Simulation summary

crystal; case; method; remark; result
clean (0001) surface of ruthenium; "reaction Hf(MeCp)2Me2 → C14H19Hf* + H* (by C-H scission; Hf(MeCp)2Me2 = dimethylbis(methylcyclopentadienyl)hafnium) at a full inhibitor layer of (dimethylamino)trimethylsilane (bound by SiMe3(NMe2) → SiC5H14N* + ½ H2; 1.9 per nm²), lateral cell area 1.57 nm², under 10 Pa of gas"; transition-state theory on rev-vdW-DF2//r²SCAN+rVV10; "not checked against measurements; assumes that the H is carried off; the inhibitors move aside, over an unknown barrier; with estimated vibrations"; "log10(r_net / s⁻¹) per site at 150 °C, competing reactions neglected -10.8; log10(r_net / s⁻¹) per site at 250 °C, competing reactions neglected -9.4; log10(r_net / s⁻¹) per site at 350 °C, competing reactions neglected -8.4"
amorphous HfO2 with 6.7 OH per nm²; "reaction O-H* + Hf(NMe2)4 → O-Hf(NMe2)3* + HNMe2 (Hf(NMe2)4 = tetrakis(dimethylamido)hafnium) at a full inhibitor layer of phenylphosphonic acid (bound by PhPO3H2 + OH* → PC6H5O3* + H* + H2O; 3.3 per nm²), 1.19 nm² cell, gas at 10 Pa"; transition-state theory on rev-vdW-DF2//r²SCAN+rVV10; "not checked against measurements; a lower path may exist; one patch of a glass that a learned potential made; with estimated vibrations"; common logarithm of the forward reaction rate coefficient (per second, from the adsorbed state) at 250 °C -16.0